DFT results

When substitutional W on Ti sites at the (011) twin boundary in C54 TiSi2 (0.88 at./nm² of solute, a < b < c) is calculated with r2SCAN meta-GGA (remark: not checked against measurements; the solute's site lies off the boundary plane), the segregation energy at the most favorable site relative to the corresponding bulk TiSi2 site, negative if segregating is 0.09 eV.